[HISS] gallium(III) arsenide, Zn_{Ga}-Vac_{As} complex, μ_tot(q = 0) = 0 μB, μ_tot(q = -1) = 1 μB, q = 0 in a metastable atomic configuration (remark: one charge is never the lowest (negative U); such values missed their lab check): relaxation energy (charge 0, from the geometry of charge -1) = 0.44 eV, Huang Rhys factor (charge 0, from the geometry of charge -1) = 33, effective phonon energy (charge 0, along the 0/-1 configuration coordinate) = 13 meV, relaxation energy (charge -1, from the geometry of charge 0) = 0.50 eV, Huang Rhys factor (charge -1, from the geometry of charge 0) = 36, effective phonon energy (charge -1, along the 0/-1 configuration coordinate) = 14 meV
[r²SCAN+rVV10] bare Mo(110), band of the in-plane vibration of H bonded to three Mo (mixed with the up-and-down vibration of H bonded to three Mo; 2 modes per cell) at the reacting site before the step SiH3* → SiH2* + H* (earlier: SiH4 dissociates at its bond to H), 1.1 nm² cell (remark: such values missed their lab check in r2SCAN+rVV10): harmonic wavenumber of the band's lowest mode = 760 cm-1, harmonic wavenumber of the band's highest mode = 778 cm-1
[optB88-vdW//rev-vdW-DF2] BH2OC(CH3)(CHC(CH3)(O))(ads) → BHOC(CH3)(CHC(CH3)(O))(ads) + H(ads) on Ir(100) (remark: the same calculation in rev-vdW-DF2 missed its lab check; no saddle was found on the path): energy of the proposed path's top relative to the gas-phase reactant = -2.17 eV
[DD-PBE0 on HSE06 geometries] beta-Si3N4 (P63/m), Ge on Si's site next to Ge on Si's site, charge -1, spin 1/2, about C1 symmetry, nucleus: Si with 4 N at 1.73 to 1.74 Å, 4.51 Å from the atom with the most spin (remark: this charge is never the stable one): net spin on the atom (in its Voronoi cell) = 0.005 electrons
[r²SCAN molecular dynamics] reconstructed F-terminated a-HfO2 surface, recoil ejection of F from the surface, 7.929 eV primary knock-on atom F in the topmost position, 1 F–Hf bond to the slab, directed along the normal toward vacuum, 1.19 nm² cell, 0 K, one simulation (remark: the fragment may still share charge with the slab where its flight was stopped; a learned potential made the glass): magnetic moment within the F's atomic spheres (at 6.23 fs) = 0.00 μB, magnetic moment within the F's atomic spheres (at 13.47 fs) = 0.00 μB, magnetic moment within the F's atomic spheres (at 20.51 fs) = 0.00 μB, magnetic moment within the F's atomic spheres (at 30.24 fs) = 0.00 μB, magnetic moment within the F's atomic spheres (at 41.34 fs) = 0.30 μB, magnetic moment within the F's atomic spheres (at 51.42 fs) = 0.36 μB
[LAK on r²SCAN geometries] amorphous In-Ga-Zn oxide (In:Ga:Zn = 1:2:1), O atom (bonded to 1 In, 1 Ga and 1 Zn; 3.37 Å from the defect) at interstitial H (charge -1; as a hydroxyl; nearest metals Ga at 2.2 Å, Zn at 2.4 Å, Zn at 2.5 Å, Ga at 2.5 Å and Zn at 2.6 Å) (remark: such values missed their lab check; a learned potential made the glass; metals trap two of the electrons, and in HSE06 such forms are almost never as stable as charge +1; includes a lasting rearrangement of the glass): quadrupole coupling C_Q of ¹⁷O = 5.12 MHz
[binary-encounter-Bethe (BEB) theory on G0W0 levels//ωB97X-D3(BJ)] gaseous PHEt, name: ethylhydridophosphorus (remark: not checked against measurements): electron energy at the peak of the ionization cross section = 65 eV
[B3LYP-D4/C-PCM] reaction intermediate of Si-N bond cleavage by HF2⁻ ions in water for Si(NH2)3-NH2, a molecular cluster model of silicon nitride, 6 further explicit waters, etchant at 1 mol/L, associative path; at this point: adduct: Si-N distance (bond to the leaving group) = 2.013 Å, Si-F distance (new bond) = 1.724 Å, angle between the new bond and the bond to the leaving group = 179 degrees
[r²SCAN+rVV10] Zn-substituted Pbca Hf0.5Zr0.5O2 (antipolar orthorhombic), Zn/(all cations) = 3.12%, compensating O vacancy site fraction = 1.56%, epitaxially strained to the (001) plane of the polar phase at 0% biaxial strain, in its own lowest-energy orientation, single Zr16Hf15ZnO63 SQS: effective coordination number of Zn = 5.9, mean bond length of Zn = 2.146 Å, effective coordination number of Hf = 6.7, mean bond length of Hf = 2.130 Å, effective coordination number of Zr = 6.8, mean bond length of Zr = 2.151 Å
[ωB97M-V//r²SCAN+rVV10] Si2H6 on bare La2O3(0001) in its hexagonal polymorph, coverage 0.83 per nm², reacted: split into SiH3 (on O) and SiH3 (on La), 1 Si-Si bond opened (remark: not checked against measurements; other products may be lower): reactive adsorption energy from the gas (negative if exothermic) = -1.13 eV
[LAK on r²SCAN+rVV10 geometries] 2H-MoTe2 (P63/mmc) substitutionally doped with oxygen to 2.6×10²⁰ cm⁻³ (1% of the tellurium sites), ordered uncharged dopants in a bulk layered crystal, r2SCAN+rVV10-optimized lattice of the undoped material, spin-orbit effects ignored (remark: not checked against measurements): shift of the valence band edge on doping (aligned at the host's cores) = 0.035 eV, spectral weight kept by the valence band edge = 95 %, share of the valence band edge on O = 1.1 %, shift of the conduction band edge on doping (aligned at the host's cores) = 0.020 eV, spectral weight kept by the conduction band edge = 97 %, share of the conduction band edge on O = 0.2 %
[RPBE//rev-vdW-DF2] reaction H2* → 2 H* on Al-terminated Al3Ta(110) precovered with 21.5 H per nm², surface cell area 1.4 nm² (remark: the barrier may be too high, as the path starts above the reactants' lowest state; the layer rearranges into a higher form than its reference, and a lower one may exist; the layer is metastable): activation barrier from the adsorbed reactant = 1.49 eV, energy of the transition state relative to the gas-phase reactant = 1.51 eV, energy of the transition state less that on the clean surface, both relative to the gas = 0.43 eV
[HSE06] gallium(III) phosphide, Hf_{Ga}, most stable geometry for each charge state (remark: not checked against measurements): transition level above valence band (+1/0) = 1.55 eV, pressure coefficient of the transition level's height above the valence band (+1/0) = -8 meV/GPa, pressure coefficient of the transition level's depth below the conduction band (+1/0) = -12 meV/GPa
[RPBE on r²SCAN geometries] Bi_i in amorphous W2C, relaxation started from the biggest holes in the network, averaged over sites (remark: the same calculation in r2SCAN missed its lab check; a learned potential made the glass; an estimate, as the glass settled further at some sites; other atoms move most in some hops; single hops understate the barrier to diffusion): solution energy at the easiest hop's saddle (against bulk Bi) = 5.98 eV
[HSE06] trivalent carbon defect bonded to three silicon atoms near the interface of SiO2 on the polar faces of 4H-SiC, 0.8 Å into the 4H-SiC from interface 2, the C face, (000-1), of 4H-SiC against SiO2, total charge +1, reaction: among the atoms of C-H + H on an anion, a step that breaks O-H and forms C-H (remark: one path at one site in one model; a more direct path may be much lower; the reactants have a lower arrangement; this method missed its lab check): forward barrier = 1.45 eV
[LAK on r²SCAN geometries] amorphous multicomponent oxide with In, Ga and Zn cations in a mole ratio of 3:2:1, Ga atom (bonded to 4 O at 1.80 to 1.88 Å), sample 6, generated by quenching, no defect introduced (remark: such values missed their lab check; a learned potential made the glass): quadrupole coupling C_Q of ⁷¹Ga = -18.5 MHz
[DD-PBE0 on r²SCAN geometries] one additional Y atom in an amorphous SiOₓ network with x = 1.5, ensemble mean over amorphous models, lowest-energy site in each (remark: not checked against measurements; the glass is a bond-switching model): transition level above valence band (+3/+1) = 1.77 eV, transition level above valence band (+1/0) = 3.67 eV
[r²SCAN+rVV10] hydroxylated (101) face of α-cristobalite SiO2 with 4.9 OH nm⁻² present as single silanols, band of the antisymmetric Si-O stretch of O bonded to two Si (one mode per cell) at the reacting site after the step O-SiMe3* + Si2Cl6 → O-Si(SiCl3)Cl2* + SiMe3Cl (earlier: SiMe3(NMe2) binds at O-H and loses NMe2 as HNMe2; SiCl3 = trichlorosilyl), cell area 1.6 nm² (remark: such values missed their lab check in r2SCAN+rVV10; the product may have lower forms): harmonic wavenumber = 1119 cm-1, harmonic wavenumber with D in place of H = 1118 cm-1
[PBEsol] Be and Hf co-doped wurtzite AlN (8.33% and 8.33% of cation sites, respectively), cell relaxed to zero stress, single Al40Be4Hf4N48 SQS, lowest-energy polarization inversion path found with no imposed uniformity, 48 f.u. (remark: not checked against measurements): switching barrier = 74.3 meV per formula unit
[HSE06 on r²SCAN geometries] amorphous gallium zinc oxide with an atomic Ga:Zn ratio of 1:1, O atom (bonded to 2 Ga and 1 Zn; 2.82 Å from the defect) at an O vacancy holding one H (charge -1; as H on metal; the missing O was bonded to 1 Ga and 2 Zn; nearest metals Ga at 1.7 Å, Zn at 2.0 Å, Zn at 2.3 Å, Zn at 2.8 Å and Ga at 3.6 Å) (remark: such values missed their lab check; a learned potential made the glass; it may ionize in a larger cell; metals trap two of the electrons): quadrupole coupling C_Q of ¹⁷O = 5.17 MHz
[DD-r²SCAN] HfZrO4 (Pc), N on O's site, on the O site with 2 Hf + 1 Zr neighbours at a mean 2.11 Å, net spin 1 μB at charge 0 and 0 μB at charge -1, in a metastable form at charge -1 (remark: one charge is never the lowest (negative U); the host also self-traps holes; such barriers missed their lab check, and real ones can be far lower): Marcus capture barrier (hole capture at charge -1) = 0.42 eV
[r²SCAN ΔSCF on r²SCAN+rVV10 geometries] clean InP(110) surface, Cl atom (bonded to In of the surface) of reacted SiHCl3 (split into Cl2HSi (on P) and Cl (on In)), 0.68 nm⁻² coverage (remark: not checked against measurements; other products may be lower): core-level Cl 2p3/2 binding-energy shift (relative to Cl bonded to Si in gaseous SiHCl3) = -3.99 eV, initial-state part of the Cl 2p3/2 shift (relative to Cl bonded to Si in gaseous SiHCl3) = -1.82 eV, final-state (screening) part of the Cl 2p3/2 shift (relative to Cl bonded to Si in gaseous SiHCl3) = -2.17 eV
[transition-state theory on r²SCAN+rVV10] non-crystalline Hf2Si2O5N2, reaction Hf-O + NH3 → Hf-NH2 + H-O of one molecule with one Hf-O bond, at one Hf–O–Hf linkage of 147°, 1.96 Å breaking bond selected for a low-energy final state, target Hf bonded to 6 O, leaving O to 2 Hf (remark: not checked against measurements; a learned potential made the glass; other bonds change too; may be several orders of magnitude too high; the search is unsure in glasses with a metal; the attacked bond doesn't fully break; no tunnelling or back reaction): log10 of the rate per bond in s⁻¹ (in equilibrium with the gas at 1 bar, 25 °C) = -7.8
[transition-state theory with Eckart tunneling on ωB97M-V//ωB97X-D3(BJ)] gas-phase ligand exchange Al(CH3CH(CH3)O)(CH3)2 + SiCl(CH3)3 → Al(CH3)2Cl + Si(CH3)3(OCH(CH3)2) (remark: not checked against measurements; overstated, as the saddle lies below the reactants): log10 of the rate constant in cm³ molecule⁻¹ s⁻¹ (100 °C, high-pressure limit) = -15.4, log10 of the rate constant in cm³ molecule⁻¹ s⁻¹ (200 °C, high-pressure limit) = -15.7, log10 of the rate constant in cm³ molecule⁻¹ s⁻¹ (300 °C, high-pressure limit) = -15.9, log10 of the rate constant in cm³ molecule⁻¹ s⁻¹ (400 °C, high-pressure limit) = -16.0
[r2SCAN] S transport along the (10-13)/[1-210] symmetric tilt grain boundary in hexagonal close-packed Ru (remark: this method missed its lab check): segregation energy from its most stable site in bulk Ru (negative if bound) = -1.38 eV
[ωB97M-V/SMD//B3LYP-D4] first transition state in the aqueous cleavage of the Sn-O bond of Sn(OH)3-OIn(OH)2(H2O) (a cluster model of an oxide of In, Ga, Zn or Sn, such as IGZO or ITO) by HF2⁻, 3 further explicit waters, etchant at 1 mol/L, a path on which the metal first binds the new group; at this point: Sn-F forms: Sn-O Wiberg bond order (bond to the leaving group) = 0.40, intrinsic atomic orbital charge on the central Sn = 1.94 e, intrinsic atomic orbital charge on the leaving O = -0.88 e, Sn-F Wiberg bond order (forming bond) = 0.07
[PBEsol] w-AlN with 6.25% O on the anion sublattice and 2.08% compensating vacancies on the cation sublattice, (0001) film at +1% biaxial strain, Al47N45O3 cell, uniform polarization reversal through the layered hexagonal structure (remark: not checked against measurements): switching barrier = 294.4 meV per formula unit, energy of the reversed state relative to the start, with the dopants left in place = 0.0 meV per formula unit
[r2SCAN] hexagonal Ti2AlC (P63/mmc), Re_{Al}: Bader charge of Re = -2.55 e, magnetic moment of Re = 0 μB, relaxation volume = -5.1 Å³, shortest Re-Ti distance = 2.75 Å, shortest Re-Al distance = 2.76 Å
[PBEsol on HSE06 geometries] tetragonal hafnium orthosilicate (I41/amd), Fe_{Hf}, charge -2, spin 2, about D2d symmetry, nucleus: O with 1 Si at 1.60 Å and 1 Hf at 2.03 Å, 2.39 Å from the atom with the most spin, mean of 4 alike: isotropic ¹⁷O hyperfine coupling a = -6.18 MHz, axial ¹⁷O hyperfine coupling b (A∥ = a + 2b) = -1.82 MHz, quadrupole coupling eQVzz/h of ¹⁷O = -2.96 MHz, net spin on the atom (in its Voronoi cell) = 0.038 electrons
[r²SCAN with semicore states] amorphous gallium zinc oxide with an atomic Ga:Zn ratio of 1:2, Zn atom (bonded to 4 O at 1.92 to 2.06 Å), sample 6, generated by quenching, no defect introduced (remark: such values missed their lab check; a learned potential made the glass): quadrupole coupling C_Q of ⁶⁷Zn = 19.5 MHz
[LAK + Landauer transport] molybdenum at a Σ3 (112)[1-10] symmetrical tilt grain boundary in face-centered cubic copper, substitutional at Cu site, 6.39 solute atoms/nm² (remark: the same calculation in r2SCAN missed its lab check on pure metals' clean boundaries; may not be converged): specific resistance added to the clean boundary's = 0.863 fΩ m², specific resistance = 0.972 fΩ m², mean electron reflection probability = 52.2 %, Landauer conductance per area = 0.5375 ×10¹⁵ S/m²
[optB88-vdW on rev-vdW-DF2 geometries] bare ZrN(100), ordered monolayer of the amine C18H39N (R-NH2 → RNH2*, R = octadecyl), 4.77 molecules per nm², 1 per cell (remark: not checked against measurements; noisy by about 0.05 eV): work function of the uncoated surface = 2.71 eV